DFT results

MoSeTe in P3m1, trigonal, on the lattice of MnSeTe; DFT-r2SCAN; theoretical band gap: 0.0 eV
BaO$_{8}$Sb$_{2}$Si in C2/m, monoclinic, on the lattice of BaSiP2O8; DFT (LDA); theoretical band gap: 1.4 eV
YCo2Al2 in I4/mmm; vdW-DF-cx; theoretical band gap: 0.0 eV
C$_{7}$H$_{8}$N$_{4}$Te in P2$_{1}$, monoclinic, at 3 GPa; HSE06+D3; theoretical band gap: 1.8 eV